1. CsRb$_{2}$Au$_{3}$SbAs [Cm, No. 8]: HSE strong-absorption edge at α = 10 × 10⁴ cm⁻¹ 2.282 eV, spectral reflectance at 589 nm 34.34 %, RI at 589 nm 3.812, k (589 nm) 0.258, RI at 193 nm 1.280, k (193 nm) 1.306